Calculated properties

We ran PBEsol+SOC on intermetallic Ca2Rh3Pt (R-3m, No. 166) (P = 7.5 GPa) and found that its density of states within about 0.2 eV of the Fermi level is 0.783 states/eV per atom.